Calculated properties

[HSE06-D3(BJ)//r2SCAN+rVV10] Si(100)-(2×1), with one F on each dimer atom, etch step (*Ge)SiF3 + HF(g) → *GeH + SiF4(g) (HF breaking the last Si-Ge back bond; once the site has reacted with 2 F2; Ge in place of two of the site's Si neighbours), 1.18 nm² cell (remark: r2SCAN+rVV10 missed its lab check on barriers; a barrierless path may exist; a higher saddle may lie on the way; a lower path may exist; other bonds change too; the saddle covers only a later part of the step; the saddle covers only part of the step): Ea,rev (from the adsorbed products) = 2.07 eV
[LC-ωPBE] SiO2 on Si0.75Ge0.25(110) strained to Si, Si dangling bond (backed by three Si, a centre of the Pb family) near the interface, 0.9 Å into the Si0.75Ge0.25 from interface 1, total charge 0, reaction: Si• + H2O → Si-OH + H (remark: one path at one site in one model; the bonds that change differ from those named; the released atom ends up bonded, not free; not checked against measurements): Ea,rev = 1.02 eV
[r2SCAN+rVV10] a regular Si-Si bond near the interface of SiO2 on Si(001), 0.2 Å into the amorphous SiO2 from interface 2, total charge 0, reaction: Si-Si + HCl → Si-Cl + H-Si (remark: one path at one site in one model; an end point may not be fully relaxed; more than one step, with one saddle converged; the path dips below its end; not checked against measurements): Ea,rev = 0.85 eV
[HSE06-D3(BJ)//r2SCAN+rVV10] α-cristobalite SiO2(101) with 4.9 single Si-OH groups per nm², reaction O-GaMe2* → O-Ga(CH2)* + CH4 (hydrogen transfer between ligands; following O-H* + GaMe3 → O-GaMe2* + CH4; the grafted Ga is bonded to one O and one OH of the surface), 1.63 nm² surface cell (remark: not checked against measurements; a lower path may exist; other bonds change too): activation energy of the reverse reaction starting from the adsorbed products = 4.19 eV
[r2SCAN] regular Si-Ge bond near the interface of SiO2 on Ge(001), 0.2 Å into the amorphous SiO2 from interface 2, total charge 0, reaction: Si-Ge + H2 → Si-H + H-Ge (remark: one path at one site in one model; not checked against measurements): Ea,rev = 1.26 eV
[r2SCAN] oxygen vacancy near the Si4O5N2/Si(001) interface, 4.7 Å into the amorphous Si4O5N2 from interface 1, total charge 0, reaction: among the atoms of Si-Si + a free H atom, a step that forms Si-H (remark: one path at one site in one model; a more direct path may be much lower; a doubtful saddle; no saddle lies above both ends; more than one step, with one saddle converged; not checked against measurements): Ea,rev = 3.01 eV
[rev-vdW-DF2//r2SCAN+rVV10] hydroxylated MgO(111), with 13.1 bridging OH per nm², etch step *Mg + *OH + HCl(g) → *Mg-Cl + H2O(g) (HCl turning OH into H2O), 0.91 nm² surface cell (remark: not checked against measurements; a barrierless path may exist; a higher saddle may lie on the way; the saddle covers only a later part of the step; the saddle covers only part of the step; the saddle may be that of another motion): reverse barrier height measured from the adsorbed product state = 0.53 eV
[RPBE] an O vacancy near the interface of amorphous HfO2 on amorphous InGaZn4O7, 0.8 Å into the amorphous HfO2 from interface 2, total charge 0, reaction: the O vacancy + H2 → 2 H on its cations (remark: one path at one site in one model; not checked against measurements): Ea,rev = 0.37 eV
[r2SCAN+rVV10] clean GaAs(001)-c(4×4)β, reaction H2(g) → H* + H* (dissociative adsorption) at the two atoms of one dimer (bare As and bare As), the dimer is the middle one of its block, 1.28 nm² cell (remark: this method missed its lab check on barriers; other bonds change too): Ea,rev = 0.93 eV
[HISS] vacant O site near the boundary between non-crystalline Al2O3 and non-crystalline InGaZnO4, 2.4 Å into the amorphous InGaZnO4 from interface 1, total charge 0, reaction: the O vacancy + H2 → 2 H on its cations (remark: one path at one site in one model; not checked against measurements): Ea,rev = 1.70 eV
[HSE06-D3(BJ)//r2SCAN+rVV10] (0001) face of beta-Si3N4 carrying 6.0 NH2 and 6.0 NH groups per square nanometer, etch step (*N)2(*NH)SiBr + HF(g) → (*N)2SiBrF···*NH2 (HF adding across the Si-N back bond (to *NH)), 1.50 nm² surface cell (remark: r2SCAN+rVV10 missed its lab check on barriers; a higher saddle may lie on the way; other bonds change too; the product isn't quite the equation's): Ea,rev = 1.74 eV
[RPBE] N dangling bond (backed by two Si) near the interface of Si2N2O on Si(001), 4.6 Å into the amorphous Si2N2O from interface 1, total charge 0, reaction: N• + H2 → N-H + H (remark: one path at one site in one model; not checked against measurements): Ea,rev = 0.30 eV